DFT results

Formula  Space group  Theory  E$_{f}$ [eV atom⁻¹]
monoclinic tantalum ditelluride  C2/m  r2SCAN+rVV10  -0.43